{"formula": "TiS3 (titanium trisulphide)", "case": "two-dimensional crystal", "xc": "DFT (r2SCAN)", "highest Γ-point phonon frequency of the simulation cell [cm-1]": 575.4}
{"formula": "ZnMg3O4", "sg": "Amm2, no. 38", "xc": "DFT-PBE", "highest Γ-point phonon frequency of the simulation cell [cm-1]": 585.1, "mixing enthalpy with respect to P42/mnm ZnO and P42/mnm MgO [meV atom⁻¹]": -5.030}
{"formula": "Si3Ge5", "sg": "P-43m, no. 215", "xc": "DFT-PBE", "highest Γ-point phonon frequency of the simulation cell [cm-1]": 392.9}
{"formula": "K2NaAlH6", "sg": "Fm-3m", "xc": "DFT-PBEsol", "highest Γ-point phonon frequency of the simulation cell [cm-1]": 1553}
{"formula": "GeC2Si3N8", "sg": "Pm, no. 6", "xc": "SevenNet-l3i5 (machine-learned potential)", "highest Γ-point phonon frequency of the simulation cell [cm-1]": 1143}
{"formula": "SrHF (strontium hydride fluoride)", "sg": "F-43m, no. 216", "xc": "DFT-PBE", "highest Γ-point phonon frequency of the simulation cell [cm-1]": 905.8}
{"formula": "Sc3GaB2N6", "sg": "Cm, no. 8", "xc": "PET-OMAD-S+D3(BJ) (machine-learned potential)", "highest Γ-point phonon frequency of the simulation cell [cm-1]": 1016}
{"formula": "TiHfPbSrO6", "sg": "I-4, no. 82", "xc": "DFT-PBEsol", "highest Γ-point phonon frequency of the simulation cell [cm-1]": 811.8}
{"formula": "GeO2 (germanium(IV) oxide)", "sg": "P63/mmc, no. 194", "xc": "DFT-PBEsol", "highest Γ-point phonon frequency of the simulation cell [cm-1]": 1085}
{"formula": "Cd2SeS", "sg": "P-4m2, no. 115", "xc": "DFT-PBE", "highest Γ-point phonon frequency of the simulation cell [cm-1]": 253.4, "mixing enthalpy with respect to F-43m CdSe and F-43m CdS [meV atom⁻¹]": 6.019}
{"formula": "Ti2PbSrO6", "sg": "I-42m, no. 121", "xc": "DFT-PBEsol", "highest Γ-point phonon frequency of the simulation cell [cm-1]": 803.3}
{"formula": "SnGe3O8", "sg": "P2/m, no. 10", "xc": "rigid-ion Morse (force field)", "highest Γ-point phonon frequency of the simulation cell [cm-1]": 945.5}
{"formula": "geikielite (magnesium titanium trioxide)", "sg": "R-3, no. 148", "xc": "DFT-PBEsol", "highest Γ-point phonon frequency of the simulation cell [cm-1]": 702.4}
{"formula": "GaTe", "sg": "I4/mcm", "xc": "MACE-MPA-0 (machine-learned potential)", "highest Γ-point phonon frequency of the simulation cell [cm-1]": 214.2}
{"formula": "CdMgS2", "sg": "P4/mmm, no. 123", "xc": "DFT-PBE", "highest Γ-point phonon frequency of the simulation cell [cm-1]": 261.8, "mixing enthalpy with respect to Fm-3m CdS and Fm-3m MgS [meV atom⁻¹]": 29.71}
{"formula": "GaYO3", "sg": "R-3c, no. 167", "xc": "DFT-PBE", "highest Γ-point phonon frequency of the simulation cell [cm-1]": 671.3}
{"formula": "Ge3Hf2SiN8", "sg": "C2, no. 5", "xc": "PET-MAD-S 1.6+D3(BJ) (machine-learned potential)", "highest Γ-point phonon frequency of the simulation cell [cm-1]": 874.5}
{"formula": "NbHfCP", "sg": "P4/mmm, no. 123", "xc": "PET-OMat-S (machine-learned potential)", "highest Γ-point phonon frequency of the simulation cell [cm-1]": 449.8}
{"formula": "In4PSbAs2", "sg": "Pmm2", "xc": "DFT-PBEsol", "highest Γ-point phonon frequency of the simulation cell [cm-1]": 301.2, "mixing enthalpy with respect to Pmm2 In4PSb3 and Pmm2 In4PAs3 [meV atom⁻¹]": 5.842}
{"formula": "RbNaTa4O12", "sg": "F-43m", "xc": "MACE-MPA-0 (machine-learned potential)", "highest Γ-point phonon frequency of the simulation cell [cm-1]": 810.6}
{"formula": "LaY3Al4O12", "sg": "Im-3m", "xc": "MACE-MPA-0+D3(BJ) (machine-learned potential)", "highest Γ-point phonon frequency of the simulation cell [cm-1]": 791.8}
{"formula": "AlGaAsP", "sg": "P3m1, no. 156", "xc": "DFT-PBEsol", "highest Γ-point phonon frequency of the simulation cell [cm-1]": 417.2}
{"formula": "PbCdBaO4", "sg": "I4mm, no. 107", "xc": "SevenNet-l3i5 (machine-learned potential)", "highest Γ-point phonon frequency of the simulation cell [cm-1]": 624.5}
{"formula": "HfZrO4 (hafnium zirconate)", "sg": "I41/a, no. 88", "xc": "DFT-PBE", "highest Γ-point phonon frequency of the simulation cell [cm-1]": 687.0, "mixing enthalpy with respect to P42/nmc HfO2 and P42/nmc ZrO2 [meV atom⁻¹]": 0.311}